NbTaO₅ [Pm] was studied in PET-OMAD-S (machine-learned potential), where its volume equals 13.8 Å³ per atom. alpha-germanium monoselenide was studied in rVV10, where its electron effective mass equals 0.27 electron masses. ordered Hf₀.₇₅Zr₀.₂₅O₂ [Cmmm] (at 7.5 GPa) was studied in DFT (r2SCAN), where its volume equals 10.4 Å³ per atom. L12 Pd3Fe [Pm-3m] was studied in DFT (PBEsol), where its volume equals 14.0 Å³ per atom.